[r²SCAN+rVV10] SnP2S6 (C2, No. 5): ρ = 2.74 g/cm^3, decomposition energy ΔEd (compound minus competing phases) = 30 meV atom⁻¹, cohesive energy of the solid = 3.57 eV per atom
[r²SCAN] Ir3S8 (R-3): ρ = 7.53 g/cm^3, decomposition energy ΔEd (compound minus competing phases) = -13 meV atom⁻¹, cohesive energy of the solid = 4.53 eV per atom